Simulation summary

compound	symmetry	functional	remark	result
monoclinic BaCu<sub>3</sub>As<sub>2</sub>	#12	DFT-r2SCAN	-	ΔH<sub>f</sub> -0.52 eV/atom
Cr3Si-type Nb<sub>3</sub>Rh	-	r2SCAN with the coupling to phonons	-	r2SCAN electronic specific heat coefficient γ, including any spin-orbit correction 6.66 mJ/(mol K²)
tetragonal FeCrWO<sub>6</sub>	#102	r2SCAN+U	-	calculated bandgap 1.48 eV
monoclinic W<sub>3</sub>Al<sub>2</sub>Si<sub>4</sub>	#5	DFT-r2SCAN	-	magnetization M 0.00 μ_B/atom
TiGe2O6	C2/c	r2SCAN+U	-	G 55 GPa; tensile modulus 138 GPa
monoclinic Ba<sub>5</sub>LaO<sub>6</sub>	#12	DFT-r2SCAN	-	electrical resistivity of a square nanowire 8 nm wide at 300 K (r2SCAN, with any SOC correction) 86.6 μΩ·cm; electron momentum relaxation time at 300 K (Drude model) 14.1 fs; Ziman resistivity ρ<sub>e</sub>-ph at T = 77 K (r²SCAN plus SOC correction, if any) 5.88 μΩ·cm; r2SCAN plasma frequency 2.70 eV; phonon-limited TCR at 300 K (r2SCAN, including any SOC correction) 0.386 % per K; maximum-to-minimum directional resistivity ratio from r2SCAN with any spin-orbit coupling correction 1.51
scheelite-type NdAsO<sub>4</sub>	-	DFT-r2SCAN	4f moments left out	magnetization M 0.00 μ_B/atom
tetragonal Ni<sub>6</sub>GaSi	#123	r2SCAN+DMFT at 600 K with a fixed double counting	with mostly assumed scattering	κ<sub>e</sub>(600 K) from paramagnetic DMFT 28.5 W/mK
trigonal SnTe<sub>2</sub>	#164	vdW-DF-cx	-	magnetization M 0.00 μ_B/atom
monoclinic InNb<sub>3</sub>O<sub>9</sub>	#4	DFT-r2SCAN	-	mass per unit volume 5.66 g/cm³; E<sub>hull</sub> (compound itself excluded from the hull) 58 meV per atom; cohesive energy per atom 6.29 eV/atom
tetragonal Li<sub>3</sub>IrIn<sub>4</sub>(100) slab	#139	r2SCAN+rVV10	-	surface energy 0.84 J/m^2
orthorhombic Y<sub>3</sub>WO<sub>7</sub>	#20	DFT-r2SCAN	the magnetic order is undecided	magnetization M 0.09 μ_B/atom